## sinoite (Si2N2O), B–H complex (B(Si)–H(i)), charge +1, spin 1/2, about C1 symmetry, nucleus: H with 1 N at 1.03 Å, part of the defect, 3.07 Å from the atom with the most spin
DFT-HSE06 results
isotropic ¹H hyperfine coupling a: 0.21 MHz
axial ¹H hyperfine coupling b (A∥ = a + 2b): 1.89 MHz
net spin on the atom (in its Voronoi cell): 0.000 electrons

## 4H-SiC, Mg–H complex (Mg(Si)–H(i)), 4H polytype, charge +1, spin 1, on the quasi-cubic site of Si, about Cs symmetry, nucleus: H with 1 C at 1.09 Å, part of the defect, 4.47 Å from the atom with the most spin
DD-PBE0 on HSE06 geometries results
isotropic ¹H hyperfine coupling a: -2.15 MHz
axial ¹H hyperfine coupling b (A∥ = a + 2b): 0.71 MHz
net spin on the atom (in its Voronoi cell): 0.000 electrons

## alpha-Al2O3, Mg–H complex (Mg(Al)–H(i)), charge +2, spin 1, about C1 symmetry, nucleus: H with 1 O at 0.99 Å, part of the defect, 2.9 Å from the atom with the most spin
r²SCAN on HSE06 geometries results
isotropic ¹H hyperfine coupling a: -0.36 MHz
axial ¹H hyperfine coupling b (A∥ = a + 2b): 2.01 MHz
net spin on the atom (in its Voronoi cell): 0.000 electrons

## alpha-quartz SiO2 (P3221), vacancy of Si next to interstitial H, charge 0, spin 1/2, about C1 symmetry, nucleus: H with 1 O at 0.96 Å, part of the defect, 2.45 Å from the atom with the most spin
DFT-HSE06 results
isotropic ¹H hyperfine coupling a: 0.24 MHz
axial ¹H hyperfine coupling b (A∥ = a + 2b): 4.77 MHz
net spin on the atom (in its Voronoi cell): 0.000 electrons

## beta-Si3N4 (No. 176), vacancy–H complex (V(N)–H(i)), charge -1, spin 1/2, on the N site with 3 Si at a mean 1.74 Å, about C1 symmetry, nucleus: H with 2 Si at 1.58 to 1.71 Å, part of the defect, 1.58 Å from the atom with the most spin
DFT-HSE06 results
remark: this charge is never the stable one
isotropic ¹H hyperfine coupling a: 21.4 MHz
axial ¹H hyperfine coupling b (A∥ = a + 2b): -7.05 MHz
net spin on the atom (in its Voronoi cell): 0.085 electrons
net s spin on the atom (in its PAW sphere): 0.006 electrons
net p spin on the atom (in its PAW sphere): 0.004 electrons